Simulation summary

Formula & Space group & Functional & Remark & Result & lab value \\
\hline
Ti$_{4}$Ru$_{3}$Al & Pmmm, No. 47 & r2SCAN & - & elastic constant (C44) 50.0 GPa; elastic constant (C55) 104 GPa; elastic constant (C66) 105 GPa & - \\
C10H16CuIN4S2 & C2/c & r2SCAN+rVV10 & - & quadrupole coupling size (S) 37.3 MHz; highest NQR line (S) 19.5 MHz; field gradient Vzz (I) 22.5 ×10²¹ V/m²; field gradient's asymmetry (I) 0.35; quadrupole coupling size (I) 374 MHz; highest NQR line (I) 110 MHz & - \\
Tutton salt Rb$_{2}$Mg(SO$_{4}$)$_{2}$·6H$_{2}$O & - & r2SCAN shifted to the HSE06 gap & - & refractive index at 589 nm (nearly perpendicular to the bc plane) 1.49; refractive index at 589 nm (along b) 1.50; refractive index at 589 nm (at 5° from c) 1.50 & refractive index = 1.4779 (at 589 nm, greatest principal value, 298 K) \\
Ni$_{3}$Cu$_{2}$Zn$_{4}$ & C2/m, No. 12 & r2SCAN & - & unscreened plasma energy of free electrons 6.12 eV; least unscreened plasma energy over polarisations 5.43 eV; lowest plasmon 11.41 eV; plasmonic quality −ε1/ε2 at 633 nm 0.62; sunlight absorbed by an opaque piece 32 %; daylight through a 10 nm film 34 % & - \\
SmTiO$_{3}$Cl & C2/m, No. 12 & r2SCAN shifted to the HSE06 gap & - & refractive index at long wavelengths 2.01; electronic permittivity 4.06; refractive index at 589 nm 2.06; birefringence at long wavelengths 0.040; birefringence at 589 nm 0.046; Abbe number 31 & - \\
B11 TiAg & P4/nmm & r2SCAN & - & mean Bader basin volume (Ti) 14.0 Å³; mean Bader basin volume (Ag) 19.6 Å³ & - \\
LiTl3Te2S6 & C2/m & r2SCAN & - & mean Bader basin volume (Li) 4.0 Å³; mean Bader basin volume (Tl) 28.6 Å³; mean Bader basin volume (Te) 20.1 Å³; mean Bader basin volume (S) 27.5 Å³ & - \\
RaAg$_{6}$Cl$_{8}$ & R$\bar{3}$, No. 148 & r2SCAN+rVV10 & - & field gradient Vzz (Ag) 6.60 ×10²¹ V/m²; field gradient's asymmetry (Ag) 0.89; field gradient Vzz (Ra) 0.73 ×10²¹ V/m²; field gradient's asymmetry (Ra) 0.00 & - \\
WFe3 & P4/mmm & r2SCAN & - & mean interband ε2 from 800 to 2500 nm 45 & - \\
Ba2Pd4Ga3Sn & P-4m2 & r2SCAN & - & unscreened plasma energy of free electrons 4.30 eV; least unscreened plasma energy over polarisations 2.71 eV; lowest plasmon 11.10 eV; plasmonic quality −ε1/ε2 at 633 nm 0.95; sunlight absorbed by an opaque piece 32 %; daylight through a 10 nm film 40 % & - \\
La5Au2C2 & Pbam & r2SCAN & - & nearest neighbours (C–C) 1.39 Å; nearest neighbours (La–C) 2.40 Å; nearest neighbours (La–Au) 3.09 Å & - \\
ZrCoNiAl & F$\bar{4}$3m, No. 216 & r2SCAN & - & elastic constant (C11) 254 GPa; elastic constant (C12) 110 GPa; elastic constant (C44) 103 GPa & - \\
SrSc2In9 & P4/mmm & r2SCAN & - & states at the Fermi level per eV per atom of its element (Sr 4d) 0.48; states at the Fermi level per eV per atom of its element (Sc 3d) 0.80; states at the Fermi level per eV per atom of its element (In 5s) 0.12; states at the Fermi level per eV per atom of its element (In 5p) 0.29 & - \\
Cu$_{3}$Mn$_{3}$O$_{8}$ & R$\bar{3}$m, No. 166 & r2SCAN+U & - & density 5.59 g/cm³ & - \\
Pt$_{8}$Ga$_{2}$Ge & C2/m, No. 12 & r2SCAN & - & colour CIELAB (L*) 80; colour CIELAB (a*) 1; colour CIELAB (b*) 3; colour CIELAB (C*) 4 & - \\
Cs$_{3}$PaPu$_{2}$Se$_{6}$ & C2/m, No. 12 & r2SCAN+rVV10 & - & energy of formation -1.76 eV per atom & - \\
WNi$_{2}$Cu & P4/mmm, No. 123 & r2SCAN & - & plasma frequency 5.57 eV; rms Fermi velocity 5.23 ×10⁵ m/s; resistivity times mean free path 9.10 ×10⁻¹⁶ Ω m²; lowest plasma frequency 5.21 eV; highest plasma frequency 5.74 eV; resistivity times mean free path along best axis 8.59 ×10⁻¹⁶ Ω m² & - \\
CrV$_{6}$Sb$_{3}$O$_{24}$ & R3, No. 146 & r2SCAN+U & - & electrons per atom (filled shells, Sb 5p) 1.0; band centre from the valence band top (filled shells, Sb 5p) -5.66 eV; electrons per atom (filled shells, O 2p) 4.8; band centre from the valence band top (filled shells, O 2p) -2.88 eV & - \\
K3Hg11 & Immm & r2SCAN & - & states at Fermi level with spin-orbit coupling 0.33 per eV per atom & - \\
Sc2InC & R-3m & r2SCAN & - & states at the Fermi level per eV per atom of its element (Sc 3d) 0.24; states at the Fermi level per eV per atom of its element (In 5s) 0.066; states at the Fermi level per eV per atom of its element (In 5p) 0.46; states at the Fermi level per eV per atom of its element (C 2p) 0.034 & - \\
Cl6 K3 Ru1 & P2$_{1}$/c & r2SCAN+rVV10 & - & site moments (Ru) 0.75 μB & - \\
Ca$_{2}$IrIn$_{3}$ & P6$_{3}$/mmc, No. 194 & r2SCAN & - & interband ε2 (0.5 eV) 38; interband ε2 (0.75 eV) 26; interband ε2 (1 eV) 21; interband ε2 (1.25 eV) 18; interband ε2 (1.5 eV) 20; interband ε2 (2 eV) 23 & - \\
Sc$_{2}$RuIn & P4/mmm, No. 123 & r2SCAN & - & electrons per atom (filled shells, Sc 3d) 1.8; band centre from the Fermi level (filled shells, Sc 3d) -1.95 eV; electrons per atom (filled shells, Ru 4d) 7.5; band centre from the Fermi level (filled shells, Ru 4d) -2.15 eV; electrons per atom (filled shells, In 5s) 1.2; band centre from the Fermi level (filled shells, In 5s) -5.91 eV & - \\
MnNi$_{4}$Si & C2/m, No. 12 & r2SCAN & - & states at the Fermi level 0.48 per eV per atom & - \\
CaAgW$_{2}$O$_{8}$ & P$\bar{1}$, No. 2 & HSE06 & - & theoretical band gap 1.64 eV & - \\
SrCuAlSi$_{2}$ & I$\bar{4}$m2, No. 119 & r2SCAN & - & field gradient Vzz (Sr) 1.79 ×10²¹ V/m²; field gradient's asymmetry (Sr) 0.00; quadrupole coupling size (Sr) 13.2 MHz; highest NQR line (Sr) 2.20 MHz; field gradient Vzz (Cu) -1.89 ×10²¹ V/m²; field gradient's asymmetry (Cu) 0.00 & - \\
perovskite NdRhO$_{3}$ & Pnma, No. 62 & HSE06 & 4f levels left out & theoretical least direct gap 2.27 eV & - \\
Au1 Ba1 Ge2 Pd1 & P4/nmm & r2SCAN & - & field gradient Vzz (Ba) 1.09 ×10²¹ V/m²; field gradient's asymmetry (Ba) 0.00; quadrupole coupling size (Ba) 6.24 MHz; highest NQR line (Ba) 3.12 MHz & - \\
AgIBr & P$\bar{1}$, No. 2 & r2SCAN+rVV10 & - & bulk modulus 20 GPa & - \\
Y$_{2}$SeS$_{2}$ & Immm, No. 71 & r2SCAN + SOC & - & valence spin splitting 0.00 meV; valence spin splitting coefficient α 0.00 eV Å; conduction spin splitting 0.00 meV; conduction spin splitting coefficient α 0.00 eV Å & - \\
Br2 I4 Rb2 Th1 & C2/m & r2SCAN+rVV10 & - & nearest neighbours (Th–Br) 2.81 Å; nearest neighbours (Th–I) 3.07 Å; nearest neighbours (Rb–Br) 3.45 Å & - \\
DyAgPb & P6$_{3}$mc, No. 186 & r2SCAN & - & nearest neighbours (Ag–Pb) 2.85 Å; nearest neighbours (Dy–Ag) 3.07 Å & - \\